Computed values

[rSCAN] 2H-AlP: calculated band gap = 2.28 eV [experimental value: AlP (cubic, F-43m): band gap = 2.42 eV]